compound; symmetry; case; method; remark; result
HfTaFe4; F-43m; -; DFT (LDA); -; "density of electronic states g(E) within roughly 0.4 eV on either side of the Fermi level 1.086 states/eV per atom; DOS spin polarization near EF -19.96 %; largest local magnetic moment (spin contribution) 1.727 Bohr magnetons"
CGe4Si; I-4m2; -; GFN1-xTB (tight binding); -; density of electronic states g(E) within roughly 0.4 eV on either side of the Fermi level 0.075 states/eV per atom
CaFeNiSi2; I-4m2; Cr substituting for Fe, 1 in 5; DFT-r2SCAN; -; "density of electronic states g(E) within roughly 0.4 eV on either side of the Fermi level 0.634 states/eV per atom; DOS spin polarization near EF -8.92 %; total magnetization of the cell 9.195 Bohr magnetons; largest local magnetic moment (spin contribution) 2.842 Bohr magnetons"
Cu3Au-type Ag3Au; -; -; AM05; -; density of electronic states g(E) within roughly 0.4 eV on either side of the Fermi level 0.275 states/eV per atom
Ag5Cu2; R-3m; In substituting for Ag (site 1 of 3), 1 in 20; r²SCAN+D3(BJ); doubtful; density of electronic states g(E) within roughly 0.4 eV on either side of the Fermi level 0.244 states/eV per atom
HfP3Rh6Si; P-6; C on the P site, 16.7% C; DFT-HSE06; -; density of electronic states g(E) within roughly 0.4 eV on either side of the Fermi level 0.310 states/eV per atom
ω-Ti; -; -; LAK; -; density of electronic states g(E) within roughly 0.4 eV on either side of the Fermi level 1.004 states/eV per atom
D022 Al3Ta; -; Ti on the Al site (site 1 of 2), 1 in 27; DFT-HSE06; -; density of electronic states g(E) within roughly 0.4 eV on either side of the Fermi level 0.166 states/eV per atom
AgNi4Zr; F-43m; Cu on the Ag site, 1 in 4; HSEsol; -; density of electronic states g(E) within roughly 0.4 eV on either side of the Fermi level 0.400 states/eV per atom
Hg2NiO6Te; R-3; -; DFT-PBEsol; not the ground state; "density of electronic states g(E) within roughly 0.4 eV on either side of the Fermi level 0.276 states/eV per atom; DOS spin polarization near EF -58.44 %; largest local magnetic moment (spin contribution) 1.552 Bohr magnetons"
N5Sc6; C2/m; neutral vacant N site (site 2 of 3), 33-atom cell; DFT-PBEsol; -; density of electronic states g(E) within roughly 0.4 eV on either side of the Fermi level 0.301 states/eV per atom
Cu3S4Sb; Pmn2_1; Sn on the Cu site (site 2 of 2), 1 in 12; SOGGA; -; density of electronic states g(E) within roughly 0.4 eV on either side of the Fermi level 0.414 states/eV per atom
B3Ba4N6Sr; Im-3m; -; DFT-HSE06; -; density of electronic states g(E) within roughly 0.4 eV on either side of the Fermi level 0.397 states/eV per atom
MgRh2Si; Cmcm; neutral vacant Si site, 24-atom cell; TM; -; density of electronic states g(E) within roughly 0.4 eV on either side of the Fermi level 0.595 states/eV per atom
W2Mo5; I4/mmm; neutral Mo vacancy (next to 4 Mo and 4 W), 35-atom cell; DFT-r2SCAN; -; density of electronic states g(E) within roughly 0.4 eV on either side of the Fermi level 0.551 states/eV per atom
CS5Y5; C2/m; -; DFT-PBEsol; -; density of electronic states g(E) within roughly 0.4 eV on either side of the Fermi level 0.193 states/eV per atom
C2TaTi; P4mm; W on the Ta site (site 1 of 3), 1 in 12; DFT-PBEsol; -; density of electronic states g(E) within roughly 0.4 eV on either side of the Fermi level 0.287 states/eV per atom
Mo3S6TaTe2; Cm; -; r²SCAN+D3(BJ); -; density of electronic states g(E) within roughly 0.4 eV on either side of the Fermi level 0.272 states/eV per atom
B8MgTa3; P6/mmm; Ca on the Mg site, 1 in 4; DFT-HSE06; -; density of electronic states g(E) within roughly 0.4 eV on either side of the Fermi level 0.198 states/eV per atom
Nb2Ru; Fmmm; -; DFT-HSE06; doubtful: the average over energy may be far from the value at the Fermi level itself, and can even change the other way; density of electronic states g(E) within roughly 0.4 eV on either side of the Fermi level 0.613 states/eV per atom
Ba2Sn3Zn6; P31m; neutral native Zn interstitial, 33-atom cell; DFT-r2SCAN; -; density of electronic states g(E) within roughly 0.4 eV on either side of the Fermi level 0.217 states/eV per atom
Fe2O9SnSr3; P-3m1; -; DFT-r2SCAN; -; "density of electronic states g(E) within roughly 0.4 eV on either side of the Fermi level 0.087 states/eV per atom; DOS spin polarization near EF 79.52 %; G_VRH 96.86 GPa; VRH Young's modulus 243.8 GPa; second-order elastic constant C11 301.7 GPa; second-order elastic constant C12 104.9 GPa"
MoCo5; P-62m; Pt substituting for Co (next to 9 Co and 3 Mo), 1 in 30; DFT-r2SCAN; doubtful; "density of electronic states g(E) within roughly 0.4 eV on either side of the Fermi level 0.998 states/eV per atom; DOS spin polarization near EF -35.01 %; largest local magnetic moment (spin contribution) 1.656 Bohr magnetons"
Ge4Ni3Rh; Pm; neutral vacant Rh site, 32-atom cell; vdW-DF2; -; density of electronic states g(E) within roughly 0.4 eV on either side of the Fermi level 0.346 states/eV per atom
Fe3Sn; P6_3/mmc; Ru on the Sn site, 1 in 6; TASK; -; "density of electronic states g(E) within roughly 0.4 eV on either side of the Fermi level 0.670 states/eV per atom; DOS spin polarization near EF -47.09 %; total magnetization of the cell 48.87 Bohr magnetons; largest local magnetic moment (spin contribution) 2.759 Bohr magnetons"
Ga2MgPd4Sc; P4/mmm; Co on the Pd site, 1 in 16; DFT-PBEsol; -; "density of electronic states g(E) within roughly 0.4 eV on either side of the Fermi level 0.496 states/eV per atom; DOS spin polarization near EF -1.63 %; total magnetization of the cell 0.422 Bohr magnetons; largest local magnetic moment (spin contribution) 0.412 Bohr magnetons"
Au6GaMg5; C2/m; neutral vacant Mg site (next to 8 Au and 6 Mg), 24-atom cell; HSE03; doubtful; density of electronic states g(E) within roughly 0.4 eV on either side of the Fermi level 0.272 states/eV per atom
N6NbTi3Zr2; Pm; -; WC; -; density of electronic states g(E) within roughly 0.4 eV on either side of the Fermi level 0.393 states/eV per atom
Hf5Si3; P6_3/mcm; Lu on the Hf site (8-fold site), 1 in 20; DFT-r2SCAN; -; density of electronic states g(E) within roughly 0.4 eV on either side of the Fermi level 0.454 states/eV per atom
In6LaY2; P6/mmm; neutral Y antisite on the In site, 27-atom cell; r²SCAN+SOC; -; density of electronic states g(E) within roughly 0.4 eV on either side of the Fermi level 0.428 states/eV per atom
Co2PtCu5; Cmmm; Zn substituting for Co (next to 2 Co and 10 Cu), 1 in 8; DFT-r2SCAN; -; "density of electronic states g(E) within roughly 0.4 eV on either side of the Fermi level 0.511 states/eV per atom; DOS spin polarization near EF -44.36 %; largest local magnetic moment (spin contribution) 2.034 Bohr magnetons"
ordered Sr0.25Ca0.75Mg; P4/mmm; -; HSE12s; -; density of electronic states g(E) within roughly 0.4 eV on either side of the Fermi level 0.757 states/eV per atom